Computed values

According to hybrid DFT (HSE06), orthorhombic SrHfO$_3$ (strontium hafnium oxide) (space group Cmcm) (uniaxial strain ε = +2% along [100]) has a calculated band gap of 5.0 eV. Experiment gives unstrained SrHfO3 (cubic perovskite, Pm-3m) a band gap of 6.1 eV.
According to DFT (r2SCAN), tetragonal Zr$_8$C$_4$O (space group P$\bar{4}$m2) (biaxial ε$_∥$ = +1.5%, (001) plane) has an electronic DOS in a window of about ±0.4 eV centered on the Fermi energy of 0.499 states/eV per atom, an E$_{strain}$ of 8.074 meV atom⁻¹ and a ⟨σ$_∥$⟩ (tension positive) of 5.350 GPa.